Calculated properties

Calculations on CH3CH(CH3)CH3 adsorbed on Al-terminated Al3Ta(110) with rev-vdW-DF2 (remark: this method missed its lab check) yield a binding energy to the surface (negative if bound) of -0.36 eV and a formation energy with CH<sub>4</sub>(g) and H<sub>2</sub>(g) as reference states of 1.54 eV.
Calculations on CF(ads) → C(ads) + F(ads) on Ru(0001) with rev-vdW-DF2 (remark: this method missed its lab check) yield a forward activation barrier from the adsorbed reactant of 0.97 eV.